{"compound": "SnSiGe2", "space_group": "Pm", "system": "uniaxial [010] strain of -1%", "method": "DFT-PBEsol", "density of states within about 0.2 eV of the Fermi energy [states/eV per atom]": 0.045, "energy relative to the unstrained structure [meV per atom]": 0.725, "uniaxial stress (tension positive) [GPa]": -0.982}